With DFT-PBEsol, we obtain for a monoclinic Pb₄Mg₃Se₇(100) slab (No. 12) (slab thickness = 8.3 Å) a calculated energy band gap of 0.56 eV.
With DFT-HSE06, we obtain for orthorhombic GaZn₃Pt₄ (No. 69) a calculated energy band gap of 0.00 eV.
Calculations on a monoclinic Al₂InP₂As(010) slab (No. 8) (slab thickness = 10.0 Å) with DFT-HSE06 yield a calculated energy band gap of 1.73 eV.
Calculations on a monoclinic Ni₂Co₅(001) slab (No. 12) (slab thickness = 10.8 Å) with r2SCAN+rVV10 yield a calculated energy band gap of 0.00 eV.
With DFT-HSE06, we obtain for a monoclinic ordered GaP₀.₄As₀.₄Sb₀.₂(100) slab (No. 5) (slab thickness = 13.4 Å) a calculated energy band gap of 1.51 eV.
Calculations on a tetragonal Ta₂NbV₂C₅(110) slab (No. 139) (slab thickness = 4.3 Å) with DFT-HSE06 yield a calculated energy band gap of 0.00 eV.
With vdW-DF3-opt1, we obtain for a sheet of Ni5AlSe2 (I4/mmm) (2 layers) a calculated energy band gap of 0.00 eV.
Calculations on a freestanding sheet of monoclinic PdTaTe₂ (No. 14) (1 layer thick) with HSE06+D3(BJ) yield a calculated energy band gap of 0.00 eV.
With HISS, we obtain for the (101) surface of Zr4AlAs (P4/mcc) (6.3 Å film) a calculated energy band gap of 0.00 eV.
Calculations on a cubic PdPtHfMg(110) slab (No. 216) (slab thickness = 6.8 Å) with DFT-PBEsol yield a calculated energy band gap of 0.00 eV.
Calculations on rhombohedral ordered Cs₀.₇₅Rb₀.₂₅ScS₂ (No. 160) with DFT-r2SCAN yield a calculated energy band gap of 2.12 eV.
With LAK, we obtain for Ni6AuAg3Sn2 (P3m1) a calculated energy band gap of 0.00 eV.
Calculations on monoclinic AuBa₂N₂ (No. 15) with DFT-HSE06 yield a calculated energy band gap of 0.00 eV.
With r2SCAN+SOC, we obtain for the (100) surface of Ti2Bi (I4/mmm) (4.1 Å film) a calculated energy band gap of 0.00 eV.
Calculations on tetragonal Rh₄Mo (No. 87) with DFT-r2SCAN yield a calculated energy band gap of 0.00 eV.
Calculations on monoclinic PdNiSr₂Se₄ (No. 12) with DFT-HSE06 yield a calculated energy band gap of 1.00 eV.